Simulation summary

cubic magnesium silver phosphide (MgAgP) [P4̄3m, #215] by r2SCAN meta-GGA -> shear modulus 26 GPa, Young's modulus 70 GPa
monoclinic Tl₂GaGe₂Si₂BO₁₂ [C2/c, #15] by r2SCAN meta-GGA -> volume 14.5 Å³/atom
trigonal YScO₂S [P3m1, #156] by r2SCAN meta-GGA -> density 4.38 g/cm³, energy above competing phases 41 meV/atom, cohesive energy 6.74 eV/atom
Al6TeO12 [P-1] by HSE06 hybrid DFT -> computed band gap 4.46 eV
cubic iridium platinum beryllium silicide (Ir₄Pt₄BeSi₃) [P4̄3m, #215] by r2SCAN meta-GGA -> volume 14.6 Å³/atom
hexagonal Rh-Ir compound Rh₂Ir [P6₃/mmc, #194], wavelength: 633, thickness: 10 by PBEsol, from the optical spectrum -> plasma energy of the free electrons 8.14 eV
zircon-type TaBO₄, temperature: 300 by Boltzmann equation in the hybrid HSE06 -> mean lattice thermal conductivity in HSE06 at 300 K 48.4 W/(m K), lattice thermal conductivity in its worst direction at 300 K by the Boltzmann equation in HSE06 44.76 W/(m K), ratio of the best direction's lattice thermal conductivity to the worst's at 300 K by the Boltzmann equation in HSE06 1.25, mean width of the phonons, as a share of their frequency, at 300 K by the Boltzmann equation in HSE06 0.62 %, share of the lattice thermal conductivity that is tunnelling between modes at 300 K by the Boltzmann equation in HSE06 0.94 %
hexagonal BN [P6₃/mmc, #194] by HSE06 hybrid DFT -> formation energy -1.33 eV/atom; vs expt.: BN (hexagonal, P63/mmc): formation enthalpy = -254.4 kJ/mol (298 K)
monoclinic praseodymium nickel oxide (Pr₈Ni₄O₁₇) [C2, #5] by r²SCAN+U (remark: 4f moments left out; the magnetic order is undecided) -> largest atomic moment 1.53 μB, magnetisation 0.19 T, lead of parallel spins over the best other order -1 meV per magnetic atom
trigonal LiAl₃GeSb₂ [P3m1, #156] by r2SCAN meta-GGA -> net magnetic moment 0.00 μB/atom
Cu2GeO3 [P-1], temperature: 300 by r2SCAN meta-GGA -> share of the heat-carrying phonons' scattering that is by four-phonon collisions at 300 K by the Boltzmann equation in r2SCAN 17.5 %, free path beyond which half of the heat is carried at 300 K by the Boltzmann equation in r2SCAN 9.8 nm
AgInSiTe4 [I-4], temperature: 900, carriers: electrons, doping: 19 by r2SCAN meta-GGA -> mobility of electrons at 900 K by AMSET along the second-best axis 21 cm²/(V s), share of polar phonons in the pure crystal's scattering of electrons at 900 K 87 %, rate at which polar phonons scatter electrons in the pure crystal at 900 K 128.3 per ps, mobility with 10¹⁹ electrons per cm³ at 900 K by AMSET 16 cm²/(V s), conductivity with 10¹⁹ electrons per cm³ at 900 K by AMSET 25 S/cm, peak power factor with electrons at 900 K by AMSET along the best axis 18.5 μW/(cm K²)
D03-ordered Fe₃Al by r2SCAN meta-GGA -> volume 12.1 Å³/atom
monoclinic cesium sodium vanadium oxide (CsNaV₂O₆) [C2/c, #15] by r2SCAN meta-GGA -> electronic permittivity by r2SCAN 3.09
FeAlO2(OH)2 [Pmn21] by r²SCAN+rVV10 -> volume 8.5 Å³/atom
tetragonal Hf-Nb-Ir-Bi compound Hf₄NbIrBi₂ [I4/mcm, #140] by Meep, on r²SCAN -> contrast of the mask's dense lines 93.3 %, mask's difference in best focus between two pitches 6.6 nm
WS2 [P63/mmc] by HSE06+D3 -> net magnetic moment 0.00 μB/atom
tetragonal gallium selenide (Ga₂Se₅) [I4/m, #87], gap: own, wavelength: 800, thickness: 500 by r²SCAN with independent particles and r²SCANh's gap, at long wavelengths -> long-wave refractive index by independent particles 3.04, long-wave birefringence by independent particles 0.651
trigonal hafnium tantalum carbide (HfTa₁₃C₇) [P3, #143] by r2SCAN meta-GGA -> bulk modulus 265 GPa
monoclinic Pt₄AsS₇ [P2/m, #10] by HSE06 hybrid DFT -> computed band gap 1.07 eV
cubic Ac-Sn compound AcSn₃ [Fm3̄m, #225] by r2SCAN meta-GGA -> net magnetic moment 0.00 μB/atom
orthorhombic hafnium tungsten nitride (HfW₂N₄) [Pnnm, #58], (100) slab by r2SCAN meta-GGA -> surface energy 2.32 J/m2
trigonal Lu₂Cu₆ScIn₃O₁₂ [P3̄1m, #162] by r²SCANh -> net magnetic moment 0.00 μB/atom
trigonal bismuth telluride (Bi₄Te) [P3̄m1, #164] by DFT (PBEsol) -> shear modulus 26 GPa, Young's modulus 67 GPa